Computed values

Crystal, Space group, System, Method, Remark, Result, experiment
CuIn2Se3Cl, Cm, "(010) surface, 10.2 Å film", TM, -, electron affinity χ 4.44 eV, -
La5 Sn1 Te4, I4/m, -, DFT (LDA), -, density of electronic states g(E) within roughly 0.2 eV on either side of the Fermi level 0.519 states/eV per atom, -
Al3 Cu2 Hf2 Ni1 Sc1, Amm2, "neutral copper vacancy defect, 36-atom cell, from the pure elements", DFT (LDA), doubtful: it includes the strain energy of another functional's geometry, E_f 1.85 eV, -
orthorhombic SiSe2, Ibam, "lithium atom occupying a silicon lattice site, 1 in 12", HSE06+D3(BJ), -, computed largest E_g near the Fermi energy 1.731 eV; computed highest occupied to lowest unoccupied eigenvalue gap 0.289 eV; net spin magnetization integrated over the cell 3 Bohr magnetons; largest single-site spin moment (m_max) 0.421 Bohr magnetons, undoped SiSe2 (phase not stated): band gap = 2.4 eV
Co1 Fe1 Pt2(1 0 0), I4/mmm, 7.5 Å film, EAM (force field), -, surface energy per unit area 2.63 J m⁻², -
N7 Sc4 Y3, R-3m, -, DFT-r2SCAN, -, unit cell dimension a 3.305 Å; unit-cell edge length c 56.66 Å, -
SnPtO4, C2/m, "sheet, 1 layer", OFR2, -, E_vac − E_VBM 7.15 eV, -
C4 Hf1 Mo1 Ti2(0 1 0), C2/m, 4.6 Å film, DFT-HSE06, -, density of electronic states g(E) within roughly 0.2 eV on either side of the Fermi level 0.272 states/eV per atom, -
Ag3 Pt2(0 0 1), I4/mmm, 10.3 Å film, EAM (force field), -, surface energy per unit area 0.80 J m⁻², -
P1 Rh1 Ti1, P31m, "neutral titanium-on-rhodium antisite defect, 27-atom cell", DFT-r2SCAN, -, density of electronic states g(E) within roughly 0.4 eV on either side of the Fermi level 0.620 states/eV per atom, -
BaCaAs2, P-6m2, -, DFT-HSE06, doubtful: it includes the strain energy of another functional's geometry, formation enthalpy -1.23 eV/atom, -
TiPt2Al, -, "(110) film, about 8 Å thick", DFT-r2SCAN, -, computed energy gap 0.00 eV, -
Mn1 Sb1 Te1(0 0 1), P21/c, 5.9 Å film, DFT-PBEsol, -, work function Φ 4.43 eV, -
As1 Ga1 Na1(0 0 1), C2/m, 21.3 Å film, rVV10, -, E_vac − E_VBM 3.11 eV, -
Ni2 Pd1, P-3m1, -, DFT-PBEsol, -, atomic volume 12.0 Å^3/atom, -
Ta2WMn, Fm-3m, -, GAM, -, Poisson's ratio (Voigt–Reuss–Hill average) 0.285, -
Na4 O5 Tc1, I4, -, HSEsol, -, density of electronic states g(E) within roughly 0.4 eV on either side of the Fermi level 0.280 states/eV per atom, -
Ge4 Si3 Sn5, P3m1, "lead atom occupying a silicon lattice site (next to 3 Ge and 1 Sn), 1 in 9", DFT-r2SCAN, -, unit cell dimension a 4.242 Å; unit-cell edge length c 21.17 Å; average bond length at the dopant site (4 nearest neighbors) 2.802 Å; atomic volume change ΔΩ/Ω_0 1.878 %, -
Al1 Ni6 Tl3 Y2, C2/m, -, TM, doubtful: it includes the strain energy of another functional's geometry, formation enthalpy -0.16 eV/atom, -
Nb15 Rh1, Pm-3m, "zirconium atom occupying a niobium lattice site (site 4 of 4), 1 in 30", HISS, -, density of electronic states g(E) within roughly 0.4 eV on either side of the Fermi level 0.967 states/eV per atom, -
Ba2 Ga7 Sn1, P-4m2, "neutral barium vacancy defect, 30-atom cell", HISS, doubtful, density of electronic states g(E) within roughly 0.4 eV on either side of the Fermi level 0.265 states/eV per atom, -
La1 Pt4 Si4 Th1, C2/m, "neutral platinum-on-silicon antisite defect (site 2 of 2), 30-atom cell, from the pure elements", DFT-HSE06, doubtful: it includes the strain energy of another functional's geometry, E_f -0.03 eV, -
HfTiMoCu, P4mm, -, optPBE-vdW, -, density of electronic states g(E) within roughly 0.4 eV on either side of the Fermi level 0.919 states/eV per atom, -
Cl1 Cu1 Se1 Te1, P21/c, "isolated sheet, 1 layer", r2SCAN+D3(BJ), -, computed energy gap 1.14 eV, -